amorphous InGaZnO4 (cooled at 270 K/ps), In atom (bonded to 5 O; 3.21 Å from the defect) at interstitial H (charge +1; as a hydroxyl; nearest metals Zn at 2.3 Å, Zn at 2.4 Å, Ga at 2.5 Å, Ga at 2.8 Å and In at 3.2 Å)
functional: HSE06 on r2SCAN geometries
remark: such values missed their lab check, which had only other elements; a learned potential made the glass
¹¹⁵In NMR quadrupolar coupling parameter C_Q: 386 MHz